Calculated properties

A nearest-neighbor N_Si–C_i pair in Si-I (defect charge of +1) was studied in r²SCAN (remark: such values missed their lab check; one k-point can split like atoms by about 0.3 eV; the frozen core may make Si's shifts 10 to 20% too large), where its initial-state Si 2p core-level shift (CLS, binding-energy scale) from pristine bulk for one atom in the shell 3.8 Å from the defect center, higher in value of the shell's 2 site classes equals 0.53 eV, its ΔEB(Si 2p) w.r.t. perfect bulk (initial-state approx., 1 atom, 4.7 Å from defect center) equals 0.27 eV, its initial-state Si 2p core-level binding-energy shift relative to the perfect crystal, averaged over 2 atoms 4.8 Å from the defect center equals 0.16 eV and its initial-state Si 2p core-level binding-energy shift relative to the perfect crystal, averaged over 2 atoms 5.0 Å from the defect center equals 0.23 eV.